Calculated properties

1. In-Ga-Zn oxide (amorphous, 5:1:6 metal atomic ratio), O atom (bonded to 2 In and 3 Zn; 3.85 Å from the defect) at interstitial H (charge +1; as a hydroxyl; nearest metals Ga at 2.6 Å, In at 2.7 Å, In at 2.8 Å, In at 2.9 Å and Zn at 3.3 Å): r2SCAN (remark: such values missed their lab check; a learned potential made the glass) quadrupole coupling C_Q of ¹⁷O 2.81 MHz, field-gradient asymmetry η 0.21
2. In-Ga-Zn oxide (amorphous, 4:1:1 metal atomic ratio), O atom (bonded to 3 In and 1 Ga; 2.61 Å from the defect) at interstitial H (charge +1; as a hydroxyl; nearest metals Zn at 2.4 Å, Zn at 2.5 Å, In at 2.6 Å, Ga at 2.6 Å and Ga at 2.8 Å): r2SCAN (remark: such values missed their lab check; a learned potential made the glass) quadrupole coupling C_Q of ¹⁷O -3.26 MHz, field-gradient asymmetry η 0.08
3. amorphous Ga-Zn-O with Ga:Zn = 5:1, O atom (bonded to 3 Ga at 1.84 to 1.97 Å), quenched sample no. 6, free of defects: r2SCAN with semicore states (remark: such values missed their lab check; a learned potential made the glass) quadrupole coupling C_Q of ¹⁷O 6.36 MHz
4. In-Ga-Zn oxide (amorphous, 1:2:1 metal atomic ratio), O atom (bonded to 1 In, 2 Ga and 1 Zn; 3.78 Å from the defect) at an O vacancy (charge 0; the missing O was bonded to 1 In, 1 Ga and 1 Zn; nearest metals Ga at 1.7 Å, In at 1.8 Å, Zn at 1.9 Å, Ga at 3.7 Å and In at 4.0 Å): LAK on r2SCAN geometries (remark: such values missed their lab check; a learned potential made the glass) quadrupole coupling C_Q of ¹⁷O 3.85 MHz
5. amorphous In-Ga-O with In:Ga = 1:2, O atom (bonded to 2 In and 1 Ga; 2.57 Å from the defect) at interstitial H (charge +1; as a hydroxyl; nearest metals Ga at 2.3 Å, Ga at 2.7 Å, In at 2.7 Å, Ga at 2.8 Å and Ga at 2.9 Å): HSE06 on r2SCAN geometries (remark: such values missed their lab check; a learned potential made the glass; includes a lasting rearrangement of the glass) quadrupole coupling C_Q of ¹⁷O 5.50 MHz
6. In-Ga-Zn oxide (amorphous, 5:1:3 metal atomic ratio), O atom (bonded to 3 In and 1 Zn at 2.00 to 2.25 Å), quenched sample no. 5, free of defects: r2SCAN with semicore states (remark: such values missed their lab check; a learned potential made the glass) quadrupole coupling C_Q of ¹⁷O 4.81 MHz
7. amorphous In-Zn-O with In:Zn = 1:2, O atom (bonded to 2 In and 2 Zn at 1.95 to 2.19 Å), quenched sample no. 4, free of defects: r2SCAN with semicore states (remark: such values missed their lab check; a learned potential made the glass) quadrupole coupling C_Q of ¹⁷O 4.92 MHz
8. amorphous In-Zn-O with In:Zn = 2:1, O atom (bonded to 3 In at 2.04 to 2.12 Å), quenched sample no. 6, free of defects: LAK on r2SCAN geometries (remark: such values missed their lab check; a learned potential made the glass) quadrupole coupling C_Q of ¹⁷O 4.72 MHz
9. In-Ga-Zn oxide (amorphous, 10:1:1 metal atomic ratio), O atom (bonded to 3 In and 1 Ga; 2.98 Å from the defect) at interstitial H (charge +1; as a hydroxyl; nearest metals Zn at 2.5 Å, In at 2.7 Å, In at 2.8 Å, In at 2.8 Å and In at 3.4 Å): LAK on r2SCAN geometries (remark: such values missed their lab check; a learned potential made the glass) quadrupole coupling C_Q of ¹⁷O -2.21 MHz
10. am-In2O3, O atom (bonded to 4 In; 3.61 Å from the defect) at interstitial H (charge +1; as a hydroxyl; nearest metals In at 2.4 Å, In at 2.4 Å, In at 2.5 Å, In at 2.7 Å and In at 3.5 Å): LAK on r2SCAN geometries (remark: such values missed their lab check; a learned potential made the glass; the structure isn't a minimum in HSE06) quadrupole coupling C_Q of ¹⁷O -1.21 MHz
11. amorphous Ga-Zn-O with Ga:Zn = 1:1, O atom (bonded to 2 Ga and 1 Zn at 1.83 to 1.90 Å) (the higher in coupling of 2 such), quenched sample no. 8, free of defects: LAK on r2SCAN geometries (remark: such values missed their lab check; a learned potential made the glass) quadrupole coupling C_Q of ¹⁷O 5.47 MHz
12. am-InGaZnO4, O atom (bonded to 2 In and 1 Zn; 3.52 Å from the defect) at an O vacancy with one H 3.5 Å away (charge -1; as H on metal; the missing O was bonded to 3 In and 1 Zn; the metals nearest to the vacant site are Zn at 1.5 Å, Zn at 1.7 Å, Zn at 1.8 Å, Zn at 2.4 Å and Zn at 3.2 Å): HSE06 on r2SCAN geometries (remark: such values missed their lab check; a learned potential made the glass; metals trap two of the electrons, and in HSE06 such forms are almost never as stable as charge +1; includes a lasting rearrangement of the glass) quadrupole coupling C_Q of ¹⁷O 4.94 MHz
13. amorphous Ga-Zn-O with Ga:Zn = 1:5, O atom (bonded to 4 Zn; 3.99 Å from the defect) at an O vacancy (charge +2; the missing O was bonded to 4 Zn; nearest metals Zn at 2.3 Å, Zn at 2.4 Å, Zn at 2.6 Å, Zn at 3.3 Å and Zn at 3.4 Å): LAK on r2SCAN geometries (remark: such values missed their lab check; a learned potential made the glass) quadrupole coupling C_Q of ¹⁷O 0.86 MHz
14. In-Ga-Zn oxide (amorphous, 2:1:3 metal atomic ratio), O atom (bonded to 1 In and 3 Zn; 3.58 Å from the defect) at an O vacancy with one H 3.7 Å away (charge +1; as H on metal; the missing O was bonded to 3 In and 2 Zn; the metals nearest to the vacant site are Zn at 2.2 Å, In at 2.2 Å, In at 2.3 Å, In at 2.5 Å and Zn at 2.5 Å): r2SCAN (remark: such values missed their lab check; a learned potential made the glass) quadrupole coupling C_Q of ¹⁷O 3.07 MHz, field-gradient asymmetry η 0.48
15. In-Ga-Zn oxide (amorphous, 3:1:1 metal atomic ratio), O atom (bonded to 2 In and 1 Ga; to 3 In and 1 Ga without the defect; 3.06 Å from the defect) at an O vacancy (charge 0; the missing O was bonded to 1 In and 2 Ga; nearest metals In at 1.4 Å, Ga at 1.8 Å, Ga at 2.3 Å, In at 3.5 Å and In at 3.5 Å): HSE06 on r2SCAN geometries (remark: such values missed their lab check; a learned potential made the glass; it may ionize in a larger cell) quadrupole coupling C_Q of ¹⁷O 4.24 MHz
16. In-Ga-Zn oxide (amorphous, 2:1:2 metal atomic ratio), O atom (bonded to 2 Ga and 1 Zn; 3.27 Å from the defect) at interstitial H (charge +1; as a hydroxyl; nearest metals In at 2.6 Å, Zn at 2.7 Å, In at 2.7 Å, Ga at 2.7 Å and In at 3.0 Å): LAK on r2SCAN geometries (remark: such values missed their lab check; a learned potential made the glass) quadrupole coupling C_Q of ¹⁷O 5.12 MHz
17. amorphous Ga-Zn oxide (Ga:Zn = 1:2), O atom (bonded to 2 Ga and 1 Zn; 2.61 Å from the defect) at interstitial H (charge -1; as H on metal; nearest metals Zn at 1.7 Å, Ga at 1.8 Å, Ga at 2.7 Å, Zn at 2.8 Å and Zn at 3.0 Å): LAK on r2SCAN geometries (remark: such values missed their lab check; a learned potential made the glass; usually not the lowest form at this charge; includes a lasting rearrangement of the glass) quadrupole coupling C_Q of ¹⁷O 5.48 MHz
18. In-Ga-Zn oxide (amorphous, 2:3:1 metal atomic ratio), O atom (bonded to 2 In and 1 Ga; 2.96 Å from the defect) at an O vacancy with one H 2.5 Å away (charge -1; as H on metal; the missing O was bonded to 2 In, 1 Ga and 1 Zn; the metals nearest to the vacant site are In at 1.6 Å, Ga at 1.7 Å, Zn at 2.3 Å, In at 2.6 Å and In at 3.5 Å): HSE06 on r2SCAN geometries (remark: such values missed their lab check; a learned potential made the glass; metals trap two of the electrons, and in HSE06 such forms are almost never as stable as charge +1) quadrupole coupling C_Q of ¹⁷O 5.20 MHz
19. amorphous In-Zn oxide (In:Zn = 5:1), O atom (bonded to 3 In and 1 Zn at 2.11 to 2.20 Å), defect-free, quenched sample 4: LAK on r2SCAN geometries (remark: such values missed their lab check; a learned potential made the glass) quadrupole coupling C_Q of ¹⁷O 2.01 MHz
20. amorphous In-Ga-O with In:Ga = 2:1, O atom (bonded to 3 In and 1 Ga; 3.99 Å from the defect) at an O vacancy (charge +2; the missing O was bonded to 2 In and 2 Ga; nearest metals Ga at 2.3 Å, Ga at 2.3 Å, In at 2.4 Å, In at 2.4 Å and In at 3.6 Å): r2SCAN (remark: such values missed their lab check; a learned potential made the glass) quadrupole coupling C_Q of ¹⁷O -2.65 MHz, field-gradient asymmetry η 0.19
21. In-Ga-Zn oxide (amorphous, 3:2:1 metal atomic ratio), O atom (neighbours Ga at 1.86 Å (which has 5 O), Zn at 2.05 Å (4 O), In at 2.14 Å (5 O), In at 2.30 Å (6 O); 2.92 Å from the defect) at an O vacancy holding two H (charge 0; as two H on metals; the missing O was bonded to 2 In and 2 Ga; nearest metals Ga at 1.6 Å, Ga at 1.9 Å, In at 2.9 Å, In at 3.4 Å and In at 3.5 Å): LAK on r2SCAN geometries (remark: such values missed their lab check; a learned potential made the glass; includes a lasting rearrangement of the glass; the sign means little, as η is near 1) quadrupole coupling C_Q of ¹⁷O -1.69 MHz, field-gradient asymmetry η 0.86
22. In-Ga-Zn oxide (amorphous, 1:3:2 metal atomic ratio), O atom (bonded to 1 In and 2 Ga; to 1 In, 2 Ga and 1 Zn without the defect; 3.78 Å from the defect) at an O vacancy with one H 3.9 Å away (charge -1; as H on metal; the missing O was bonded to 2 Ga and 1 Zn; the metals nearest to the vacant site are Zn at 1.2 Å, Ga at 1.8 Å, Ga at 2.2 Å, Zn at 3.1 Å and Zn at 3.6 Å): HSE06 on r2SCAN geometries (remark: such values missed their lab check; a learned potential made the glass; metals trap two of the electrons, and in HSE06 such forms are almost never as stable as charge +1; includes a lasting rearrangement of the glass) quadrupole coupling C_Q of ¹⁷O 4.11 MHz
23. amorphous In-Ga-Zn oxide (In:Ga:Zn = 1:1:2), O atom (bonded to 2 In and 2 Zn; 3.64 Å from the defect) at interstitial H (charge +1; as a hydroxyl; nearest metals Zn at 2.4 Å, Zn at 2.6 Å, Zn at 2.8 Å, Ga at 2.9 Å and In at 3.0 Å): r2SCAN (remark: such values missed their lab check; a learned potential made the glass; includes a lasting rearrangement of the glass) quadrupole coupling C_Q of ¹⁷O 2.56 MHz, field-gradient asymmetry η 0.40
24. amorphous In-Ga-Zn oxide (In:Ga:Zn = 1:4:1), O atom (bonded to 1 In, 2 Ga and 1 Zn at 1.89 to 2.27 Å), defect-free, quenched sample 5: r2SCAN with semicore states (remark: such values missed their lab check; a learned potential made the glass) quadrupole coupling C_Q of ¹⁷O -1.73 MHz
25. am-Ga2O3, O atom (bonded to 3 Ga; 3.81 Å from the defect) at an O vacancy (charge +2; the missing O was bonded to 4 Ga; nearest metals Ga at 2.1 Å, Ga at 2.1 Å, Ga at 2.3 Å, Ga at 2.4 Å and Ga at 3.1 Å): LAK on r2SCAN geometries (remark: such values missed their lab check; a learned potential made the glass) quadrupole coupling C_Q of ¹⁷O 4.58 MHz
26. amorphous Ga-Zn-O with Ga:Zn = 2:1, O atom (bonded to 3 Ga and 1 Zn; 3.27 Å from the defect) at an O vacancy with one H 2.0 Å away (charge -1; as H on metal; the missing O was bonded to 2 Ga and 2 Zn; the metals nearest to the vacant site are Ga at 1.5 Å, Zn at 1.6 Å, Ga at 2.0 Å, Zn at 2.7 Å and Zn at 2.8 Å): HSE06 on r2SCAN geometries (remark: such values missed their lab check; a learned potential made the glass; metals trap two of the electrons) quadrupole coupling C_Q of ¹⁷O -1.67 MHz
27. amorphous In-Zn-O with In:Zn = 1:3, O atom (bonded to 4 Zn; 3.73 Å from the defect) at interstitial H (charge +1; as a hydroxyl; nearest metals Zn at 2.3 Å, Zn at 2.5 Å, In at 2.8 Å, In at 2.8 Å and In at 3.0 Å): r2SCAN (remark: such values missed their lab check; a learned potential made the glass; includes a lasting rearrangement of the glass) quadrupole coupling C_Q of ¹⁷O 1.59 MHz, field-gradient asymmetry η 0.78
28. amorphous In-Zn-O with In:Zn = 1:5, O atom (bonded to 1 In and 3 Zn; 3.58 Å from the defect) at two interstitial H from a split H2 (charge 0; as one H on metal and a hydroxyl; the metals nearest to either H are Zn at 1.7 Å, Zn at 1.7 Å, Zn at 2.3 Å, Zn at 2.4 Å and Zn at 2.6 Å): HSE06 on r2SCAN geometries (remark: such values missed their lab check; a learned potential made the glass) quadrupole coupling C_Q of ¹⁷O -2.70 MHz
29. amorphous In-Ga-O with In:Ga = 3:1, O atom (bonded to 3 In; 3.56 Å from the defect) at interstitial H (charge -1; as H on metal; nearest metals Ga at 1.6 Å, In at 2.4 Å, In at 3.1 Å, In at 3.3 Å and Ga at 3.6 Å): LAK on r2SCAN geometries (remark: such values missed their lab check; a learned potential made the glass; usually not the lowest form at this charge; includes a lasting rearrangement of the glass) quadrupole coupling C_Q of ¹⁷O 5.01 MHz
30. amorphous In-Ga oxide (In:Ga = 1:5), O atom (bonded to 2 In and 1 Ga at 1.81 to 2.17 Å), defect-free, quenched sample 4: LAK on r2SCAN geometries (remark: such values missed their lab check; a learned potential made the glass) quadrupole coupling C_Q of ¹⁷O 4.58 MHz
31. amorphous In-Ga-Zn oxide (In:Ga:Zn = 1:3:6), O atom (bonded to 1 Ga and 2 Zn at 1.80 to 1.95 Å), defect-free, quenched sample 6: r2SCAN with semicore states (remark: such values missed their lab check; a learned potential made the glass) quadrupole coupling C_Q of ¹⁷O -2.95 MHz
32. In-Ga-Zn oxide (amorphous, 3:1:2 metal atomic ratio), O atom (bonded to 3 In and 1 Zn; 2.82 Å from the defect) at an O vacancy (charge +2; the missing O was bonded to 1 In, 2 Ga and 1 Zn; nearest metals Zn at 2.2 Å, Ga at 2.3 Å, Ga at 2.4 Å, In at 2.5 Å and Zn at 3.4 Å): r2SCAN (remark: such values missed their lab check; a learned potential made the glass) quadrupole coupling C_Q of ¹⁷O -3.07 MHz, field-gradient asymmetry η 0.31